Simulation summary

Compound; Space group; System; Functional; Remark; Nearest-neighbour Ba–P distance, charge state +1 [Å]; Ba off-site displacement, q = +1 [Å]
ordered Ga0.25Al0.75P; P-43m; Ba_Ga, alloy with ordered site occupancies; DFT-r2SCAN; this charge state isn't settled; 2.80; 0.83